{"formula": "(010)-oriented Au3 Mg2 Sn1 Sr3 surface", "sg": "Amm2, No. 38", "case": "13.5 Å thick film", "xc": "vdW-DF2", "density of states N(E) averaged over approximately EF ± 0.2 eV [states/eV per atom]": 0.622}
{"formula": "(11-20)-oriented Cu3 Ni1 Si2 Sr2 surface", "sg": "P3m1, No. 156", "case": "8.1 Å thick film", "xc": "MACE-MPA-0 (machine-learned potential)", "E_surf [J/m²]": 1.00}
{"formula": "In3 Pt2 Y2", "sg": "C2/m, No. 12", "xc": "MVS", "density of states N(E) averaged over approximately EF ± 0.4 eV [states/eV per atom]": 0.582}
{"formula": "Ca2Pd3Si", "sg": "R-3m", "case": "Ga substituting for Si, 1 in 4", "xc": "HSE", "density of states N(E) averaged over approximately EF ± 0.4 eV [states/eV per atom]": 0.229}
{"formula": "Cu4 Ga1 Te5", "sg": "R3m, No. 160", "xc": "GGA-PBEsol", "bulk modulus [GPa]": 61}
{"formula": "(110)-oriented Ba1 Sr2 Zn1 surface", "sg": "P4mm, No. 99", "case": "8.5 Å thick film", "xc": "r²SCAN", "remark": "doubtful", "density of states N(E) averaged over approximately EF ± 0.2 eV [states/eV per atom]": 1.324}
{"formula": "FrAt", "sg": "Pm-3m", "case": "(110) surface, 13.2 Å film", "xc": "HSE", "E_vac − E_CBM [eV]": 2.02}
{"formula": "As1 Bi1 Co1 O5", "sg": "P-1, No. 2", "case": "neutral cobalt on the arsenic site (Co_As), 32 atoms/cell", "xc": "r²SCAN+rVV10", "M_tot per cell [Bohr magnetons]": 18, "maximum local spin moment [Bohr magnetons]": 2.925}
{"formula": "(110)-oriented P1 Rh1 Se1 surface", "sg": "P213, No. 198", "case": "8.2 Å thick film", "xc": "AM05", "remark": "doubtful: it includes the strain energy of another functional's geometry", "E_surf [J/m²]": 1.91}
{"formula": "Co1 Ti5", "sg": "P63/mmc, No. 194", "xc": "HSE", "density of states N(E) averaged over approximately EF ± 0.4 eV [states/eV per atom]": 0.896}
{"formula": "LaOH", "sg": "R-3m", "case": "(11-20) surface, 6.0 Å film", "xc": "GGA-PBEsol", "E_vac − E_CBM [eV]": 1.33}
{"formula": "(11-20)-oriented Al1 Ge2 Mg1 Y1 surface", "sg": "P3m1, No. 156", "case": "8.5 Å thick film", "xc": "MVS", "calculated energy gap [eV]": 0.53}
{"formula": "Au1 Pd6 Pt1", "sg": "P4/mmm, No. 123", "xc": "HSE", "density of states N(E) averaged over approximately EF ± 0.4 eV [states/eV per atom]": 1.110}
{"formula": "Ba4 Cu1 Pt7", "sg": "Cmm2, No. 35", "case": "close dopant pair", "xc": "GAM", "remark": "doubtful: it includes the strain energy of another functional's geometry", "binding energy Eb of the defect pair (negative for attraction) [eV]": 0.092}
{"formula": "(001)-oriented Ba2 Hf1 O4 surface", "sg": "I4/mmm, No. 139", "case": "13.3 Å thick film", "xc": "revTPSS", "ionization potential (IP) [eV]": 3.71}
{"formula": "CsScCdBr6", "sg": "P312", "case": "(11-20) surface, 14.0 Å film", "xc": "r²SCAN", "remark": "doubtful: it includes the strain energy of another functional's geometry", "E_surf [J/m²]": 0.14}